DFT results

formula & space group & system & experiment & method & result \\
\hline
Sc$_2$CoIn & #123 & - & - & r2SCAN & bulk modulus 85 GPa \\
LiBe$_2$BO$_4$ & #121 & - & - & r2SCAN & shear modulus 138 GPa; Young's modulus 339 GPa \\
Mg2Ti3C2O3 & R-3m & (10-17) surface & - & r2SCAN & surface energy 1.74 J/m2 \\
CaZn$_9$Al$_2$ & #141 & - & - & r2SCAN & density 5.91 g/cm³; cohesive energy 2.03 eV/atom; states at Fermi level 0.27 per eV per atom \\
Nb$_2$SeS & #187 & - & - & r2SCAN & density 7.38 g/cm³; energy above competing phases 170 meV/atom; cohesive energy 5.45 eV/atom; states at Fermi level 0.70 per eV per atom \\
La$_8$Pt$_3$Te$_5$ & #166 & - & - & r2SCAN & density 7.50 g/cm³; energy above competing phases 49 meV/atom; cohesive energy 5.32 eV/atom; states at Fermi level 0.83 per eV per atom \\
YBi3O6 & Ia-3 & - & - & r2SCAN with the gap of HSE06, with independent particles & film's extinction coefficient k at 193 nm 1.64; film's refractive index n at 193 nm 2.66 \\
LaNbO$_4$ & #15 & temperature: 600 & - & Boltzmann equation in PET-MAD, on a structure that the potential relaxed and DFT didn't & share of the lattice thermal conductivity that is tunnelling between modes at 600 K by the Boltzmann equation in a learned potential 30.98 %; share of the heat-carrying phonons' scattering that is by four-phonon collisions at 600 K by the Boltzmann equation in a learned potential 19.8 %; free path beyond which half of the heat is carried at 600 K by the Boltzmann equation in a learned potential 2.7 nm; lattice thermal conductivity along a at 600 K by the Boltzmann equation in a learned potential 2.12 W/(m K); lattice thermal conductivity along b at 600 K by the Boltzmann equation in a learned potential 1.51 W/(m K); lattice thermal conductivity along c at 600 K by the Boltzmann equation in a learned potential 2.08 W/(m K) \\
CaPbSnSe3 (calcium lead tin selenide) & No. 156 & temperature: 600, bands: hse06, carriers: electrons, doping: 19 & - & AMSET without the carriers' screening of phonons (r2SCAN's bands fitted to HSE06's, with spin-orbit coupling) & mobility of electrons at 600 K by AMSET 42 cm²/(V s); mobility of electrons at 600 K by AMSET along the second-best axis 55 cm²/(V s); share of polar phonons in the pure crystal's scattering of electrons at 600 K 98 %; rate at which polar phonons scatter electrons in the pure crystal at 600 K 170.2 per ps; mobility with 10¹⁹ electrons per cm³ at 600 K by AMSET 36 cm²/(V s); conductivity with 10¹⁹ electrons per cm³ at 600 K by AMSET 57 S/cm \\
Hf3Te4 & P63/m & - & - & r2SCAN+rVV10 & bulk modulus 56 GPa \\
Zr$_3$NbN$_4$ & #166 & - & - & r2SCAN & energy of formation -1.73 eV/atom \\
Mn$_4$Al$_3$Si$_5$ & #3 & - & - & r2SCAN & shear modulus 95 GPa; Young's modulus 229 GPa \\
BeHfN$_2$ & #156 & - & - & HSE06 & calculated least direct gap 3.90 eV \\
BaSr$_2$PN & #194 & - & - & Meep, on r2SCAN with the gap of HSE06 & wire-grid extinction ratio at 248 nm 30.8 dB; wire-grid transmittance at 248 nm 45 % \\
W6Mo & R-3m & (21-37) surface & - & r2SCAN+D4 & work function 4.26 eV \\
2H delafossite CuAlO$_2$ & - & temperature: 300 & CuAlO2 (delafossite, R-3m): thermal conductivity 3.5 W/(m K) (298 K) & r2SCAN+U & lattice thermal conductivity in its best direction at 300 K by the Boltzmann equation in r2SCAN+U 77.17 W/(m K); mean lattice thermal conductivity with one isotope of each element at 300 K by the Boltzmann equation in r2SCAN+U 63.40 W/(m K); share of the heat-carrying phonons' scattering that is by four-phonon collisions at 300 K by the Boltzmann equation in r2SCAN+U 7.8 %; free path beyond which half of the heat is carried at 300 K by the Boltzmann equation in r2SCAN+U 70.9 nm; lattice thermal conductivity along a at 300 K by the Boltzmann equation in r2SCAN+U 54.90 W/(m K); lattice thermal conductivity along b at 300 K by the Boltzmann equation in r2SCAN+U 54.90 W/(m K) \\
Lu$_2$Cu$_3$GaO$_6$ & #193 & - & - & r2SCAN+U & calculated band gap 2.39 eV \\
CaMgO$_2$ & #166 & temperature: 300, grain: 20 & - & Boltzmann equation in PET-MAD, on a structure that the potential relaxed and DFT didn't & mean lattice thermal conductivity at 300 K by the Boltzmann equation in a learned potential 14.70 W/(m K); lattice thermal conductivity in its best direction at 300 K by the Boltzmann equation in a learned potential 16.96 W/(m K); lattice thermal conductivity in its worst direction at 300 K by the Boltzmann equation in a learned potential 13.56 W/(m K); ratio of the best direction's lattice thermal conductivity to the worst's at 300 K by the Boltzmann equation in a learned potential 1.25; mean lattice thermal conductivity with one isotope of each element at 300 K by the Boltzmann equation in a learned potential 15.23 W/(m K); mean width of the phonons, as a share of their frequency, at 300 K by the Boltzmann equation in a learned potential 1.81 % \\
Cs$_4$PrDy$_2$BiSeS$_7$ & #156 & - & - & r2SCAN with the gap of HSE06, with independent particles & film's extinction coefficient k at 193 nm 1.15; film's refractive index n at 193 nm 2.31 \\
Hf2ReB2 & P4/mbm & (301) surface & - & r2SCAN & surface energy 3.36 J/m2 \\
Li$_2$SrS$_2$ & #62 & carriers: holes, per-atom: 0.1 & - & r2SCAN & superconducting temperature with 0.1 holes per atom in r2SCAN 0.2 K; superconducting temperature by anisotropic theory with 0.1 holes per atom in r2SCAN 0.2 K; electron-phonon coupling λ with 0.1 holes per atom in r2SCAN 0.33; logarithmic mean energy of the phonons that couple with 0.1 holes per atom in r2SCAN 16.9 meV \\
Cs2GeH3 & P3m1 & - & - & r2SCAN & energy of formation -0.14 eV/atom \\
Ti$_6$PtPb & #210 & - & - & r2SCAN with spin-orbit coupling & mean spin splitting at the Fermi level in r2SCAN 27 meV \\
MgZr$_2$N$_3$ & #141 & - & - & r2SCAN & volume 11.6 Å³/atom \\
Hf$_2$O$_3$Se & #4 & gap: HSE06, wavelength: 589, thickness: 500 & - & an independent-particle absorption spectrum (r2SCAN+rVV10, shifted to HSE06's gap) & calculated height of the onset of absorption above the band gap 0.16 eV; refractive index at 589 nm 2.47; birefringence at 589 nm 0.112 \\
Rb$_3$Cu$_5$Se$_5$ & #20 & - & - & PBEsol & volume 29.5 Å³/atom \\
MgMnS$_2$ & #31 & - & - & r2SCAN+rVV10 & lowest optical vibration at Γ 45 cm⁻¹ \\
AuAsTe & #15 & temperature: 300 & - & r2SCAN+rVV10 & lattice thermal conductivity along c at 300 K by the Boltzmann equation in r2SCAN 4.43 W/(m K) \\
RbAg$_2$ & #191 & - & - & r2SCAN+rVV10 & bulk modulus 25 GPa \\
TiRe$_4$N$_3$ & #187 & - & - & r2SCAN & net moment 0.00 μB/atom \\
GaAlH$_4$SeSBrCl$_5$ & #1 & gap: G0W0 & - & G0W0@r2SCAN & calculated least direct gap by G0W0, before the exciton 6.89 eV \\
LiLa$_2$Mg$_3$ & #166 & - & - & r2SCAN & density 3.55 g/cm³; energy above competing phases 25 meV/atom; cohesive energy 2.52 eV/atom; states at Fermi level 0.75 per eV per atom \\